DFT results

Pt-vacancy-assisted migration of Pt-site Sn in face-centered cubic platinum (path: the lowest for long-range travel) was studied in RPBE (remark: the same calculation in PBEsol missed its lab check), where its minimum eigenvalue of ΔPij = Pij(saddle) − ⟨Pij(ground state)⟩, averaged over orientations, P being the elastic dipole tensor (positive for expansion) equals -0.7 eV, its intermediate principal value of the saddle-point elastic dipole tensor relative to the orientation-averaged ground state (positive = expansive) equals 3.2 eV and its highest principal value of the activation elastic dipole tensor (saddle point minus orientation-averaged ground state, positive for expansion) equals 9.9 eV.
Zr-vacancy-assisted migration of Zr-site Ag in rock-salt zirconium nitride (Fm-3m, cubic) (path: the lowest for long-range travel) was studied in r2SCAN (remark: a rival form or path lies close; not checked against measurements), where its minimum eigenvalue of ΔPij = Pij(saddle) − ⟨Pij(ground state)⟩, averaged over orientations, P being the elastic dipole tensor (positive for expansion) equals 1.1 eV, its intermediate principal value of the saddle-point elastic dipole tensor relative to the orientation-averaged ground state (positive = expansive) equals 10.4 eV and its highest principal value of the activation elastic dipole tensor (saddle point minus orientation-averaged ground state, positive for expansion) equals 21.9 eV.
Within HSE06, Zr_i migration in quartz-type germanium dioxide (path: the lowest for long-range travel along one line, charge +4) (remark: a rival form or path lies close; not checked against measurements) is found to have a minimum eigenvalue of ΔPij = Pij(saddle) − ⟨Pij(ground state)⟩, averaged over orientations, P being the elastic dipole tensor (positive for expansion) of -4.0 eV, an intermediate principal value of the saddle-point elastic dipole tensor relative to the orientation-averaged ground state (positive = expansive) of 1.1 eV and a highest principal value of the activation elastic dipole tensor (saddle point minus orientation-averaged ground state, positive for expansion) of 6.2 eV.
Within r2SCAN, Zn_i migration in zinc-blende aluminum arsenide (F-43m, cubic) (path: the lowest for long-range travel, charge +2) (remark: not checked against measurements) is found to have a minimum eigenvalue of ΔPij = Pij(saddle) − ⟨Pij(ground state)⟩, averaged over orientations, P being the elastic dipole tensor (positive for expansion) of -0.8 eV, an intermediate principal value of the saddle-point elastic dipole tensor relative to the orientation-averaged ground state (positive = expansive) of 0.4 eV and a highest principal value of the activation elastic dipole tensor (saddle point minus orientation-averaged ground state, positive for expansion) of 0.4 eV.